Compound  Functional  Remark  Result
F-43m TiPtGe(110) on I4/mmm SrO2(001)  r2SCAN+rVV10  -  work of separation 4.88 J/m²; shortest distance across 1.79 Å; interface dipole 1.14 eV
cubic FeSi (100) deposited on cubic Mg3NF3 (100)  r2SCAN+rVV10  -  work of separation 2.19 J/m²; shortest distance across 1.99 Å; interface dipole 1.74 eV
orthorhombic InPO4 (001) deposited on rhombohedral InF3 (10-14)  r2SCAN+rVV10  -  work of separation 1.79 J/m²; shortest distance across 2.03 Å; interface dipole -0.84 eV
cubic BaTe (100) deposited on trigonal Sm2O2S (0001)  r2SCAN+rVV10  -  work of separation 0.51 J/m²; shortest distance across 2.76 Å; interface dipole 0.09 eV
Al3Sc (111)/TaN-terminated ε-Fe2N-type Ta2N (10−11)  r2SCAN+rVV10  this method failed its lab check  work of separation 2.51 J/m²; work of adhesion (at most twice the metal's surface energy) 2.51 J/m²; contact angle 48 degrees
trigonal Ti2O (0001) deposited on trigonal CaMg2As2 (0001)  r2SCAN+rVV10  this method failed a lab check: work of separation  work of separation 1.69 J/m²
Cmcm Y3Ge4(001) on P21212 Pd7Se4(100)  r2SCAN+rVV10  -  work of separation 3.03 J/m²; shortest distance across 2.43 Å; contact potential -1.96 eV
Sb (0001)/scheelite-type PbWO4 (101)  r2SCAN+rVV10  this method failed a lab check: a work of adhesion's change between two substrates  work of separation 0.23 J/m²; work of adhesion (at most twice the metal's surface energy) 0.23 J/m²; contact angle 103 degrees
Fm-3m ZrO2(110) on Pnma LaYO3(001)  r2SCAN+rVV10  -  work of separation 2.50 J/m²; shortest distance across 2.07 Å
trigonal SiO2 (10-10) deposited on cubic BN (110)  r2SCAN+rVV10  -  work of separation 2.05 J/m²; shortest distance across 1.40 Å; interface dipole 0.06 eV
P21/m Ta2Se3(10-1) on R3m GeTe(11-20)  r2SCAN+rVV10  this method failed a lab check: work of separation  work of separation 0.36 J/m²
rhombohedral YOF (0001) deposited on TiO2 (101) [I4_1/amd]  r2SCAN+rVV10  -  work of separation 0.63 J/m²; shortest distance across 2.02 Å; interface dipole -0.94 eV